Calculated properties

| Compound | Space group | Functional | Remark | Energy of mixing ΔE_mix (reference states: Cs2MgCdP2 and Cs2MgCdAs2, both in space group P-4m2) [meV per atom] |
|---|---|---|---|---|
| Cs4Mg2Cd2AsP3 | Fmm2 | SCAN | doubtful: it includes the strain energy of another functional's geometry | 1.612 |